DFT results

reaction of HF2⁻(aq) with the silicon nitride model cage Si4(NH)6 that breaks the Si–N bond of Si(OH)-NH at one corner (remaining corners terminated with H), 3 further explicit waters, etchant at 1 mol/L, an alternative to the lowest path found, associative path / LC-ωPBE-D3(BJ)/SMD//B3LYP-D4 (remark: this method missed its lab check; ωB97M-V's Si-N barriers are far below those from measured etch rates) / Gibbs energy barrier at 25 °C (largest rise from the reactants or any minimum reached first) 35.2 kJ/mol
oxidative addition reaction NiCl2 + NH3 → NiH(NH2)Cl2 in the gas phase / transition-state theory with Eckart tunneling on PBE0-D3(BJ)//ωB97X-D3(BJ) (ωB97X-V for some structures) (remark: the same calculation in ωB97M-V missed its lab check on rates; needs a change of spin, so may be far slower; may be far slower at low pressure; the pair may be trapped as a complex) / log10 of the rate constant in cm³ molecule⁻¹ s⁻¹ (100 °C, singlet path, high-pressure limit) -42.4 / log10 of the rate constant in cm³ molecule⁻¹ s⁻¹ (200 °C, singlet path, high-pressure limit) -36.1 / log10 of the rate constant in cm³ molecule⁻¹ s⁻¹ (300 °C, singlet path, high-pressure limit) -32.0 / log10 of the rate constant in cm³ molecule⁻¹ s⁻¹ (400 °C, singlet path, high-pressure limit) -29.0
amorphous SiOₓ with x = 1.75 (modelled as Si40O70), reaction Si-O + NH3 → Si-NH2 + H-O of one molecule with one Si-O bond, at one 1.63 Å bond picked for a low transition state, with the attacked Si bonded to 4 O, and the leaving O to 2 Si at an angle of 140° to the bond / r²SCAN+rVV10 (remark: barely checked against measurements; the glass is a bond-switching model; probably about 0.2 eV too low, to judge by coupled cluster on molecules) / transition-state energy (relative to the free gas and the empty glass) 0.42 eV / activation barrier (from the molecule's lowest state beside the bond) 1.04 eV
ordered Hf0.5Zr0.5O2 [Pc], Pd_i migration, an ordered alloy, path: the lowest for long-range travel along one line, charge 0 / r²SCAN (remark: a rival form or path lies close; it may have changed its form; not checked against measurements) / migration barrier at -2% biaxial strain in the (001) plane 1.325 eV
the reaction CCHCHCHCCH2CH2CO* → CCHCHCHCCHCH2CO* + H* on Rh(111) / r²SCAN+rVV10//rev-vdW-DF2 (remark: not checked against measurements; the slab's lower magnetic state isn't used) / reaction energy (each species adsorbed separately) -0.17 eV
bond-breaking step that turns adsorbed SiClN(CH3)2 into adsorbed SiN(CH3)2 plus chlorine adatom on Co/Si-terminated CoSi(100) / harmonic transition-state theory on optB88-vdW//rev-vdW-DF2 (remark: the same calculation in rev-vdW-DF2 missed its lab check on barriers; the saddle has no imaginary mode on a rigid slab; an earlier saddle may be higher) / log10 of the forward rate constant in s⁻¹ (200 °C) 9.3 / log10 of the forward rate constant in s⁻¹ (300 °C) 10.1 / log10 of the forward rate constant in s⁻¹ (400 °C) 10.7
dinickel silicide [Pnma], substitutional W impurity at the Ni site (WNi), the 4c Ni site whose nearest neighbor is Si at 2.29 Å / RPBE (remark: not checked against measurements) / formation energy relative to that of W's most stable site (extreme Ni-rich limit, where a native defect costs no energy) 0.64 eV / formation energy relative to that of W's most stable site (extreme Si-rich limit, where a native defect costs no energy) 0.48 eV / formation energy relative to that of W's most stable site (chemical potentials midway between their two extremes) 0.48 eV
Hf(NEt2)4 adsorbed on bare Ru(0001), coverage 0.63 per nm², intact / vdW-DF2 (remark: the same calculation in r2SCAN+rVV10 missed its lab check) / adsorption energy (negative if bound) -0.78 eV
the gas-phase dissociative ionization e⁻ + GeHMe2Cl → GeMe2Cl⁺ + H + 2 e⁻ / B2GP-PLYP-D3(BJ)//ωB97X-D3(BJ) (remark: not checked against measurements) / thermochemical threshold energy at 0 K 10.36 eV
MoO2Cl2 on hydroxylated m-HfO2 (-111) with 2.3 on-top OH, 2.3 bridging OH and 2.3 co-adsorbed H2O molecules per nm², coverage 0.76 per nm², intact / RPA@PBEsol//r²SCAN+rVV10 (remark: not checked against measurements; a bond of the surface opens) / adsorption energy (negative if bound) -1.89 eV
ZrO2 [P42/nmc], interstitial Mg, in the growth that favours it most, with chemical potentials relative to the elements of -0.61 eV for Mg / r²SCAN with HSE06 band edges (remark: a lower state may be missing; not checked against measurements) / formation energy with Fermi level at valence band top (charge +2) -5.59 eV / formation energy with Fermi level in mid gap 0.12 eV
a-SiO2 surface terminated by 4.1 Si-CH3 nm⁻², reaction HfCl4 → HfCl3* + Cl* (opening one of the surface's Si-O bonds), 1.45 nm² cell, gas at 10 Pa / transition-state theory on HSE06-D3(BJ)//r²SCAN+rVV10 (remark: r2SCAN+rVV10 missed its lab check on sticking probabilities; an unconfirmed saddle; may include the release of crowding strain; one patch of a glass that a learned potential made; the slab may have a lower form; with estimated vibrations) / Arrhenius activation energy of the reaction from the adsorbed state (250 °C) 1.98 eV / log10 of the rate constant of the reaction from the adsorbed state in s⁻¹ (250 °C) -5.9 / log10 of the reverse rate constant in s⁻¹ (250 °C) -10.5 / log10 of the reaction probability per collision (250 °C) -13.5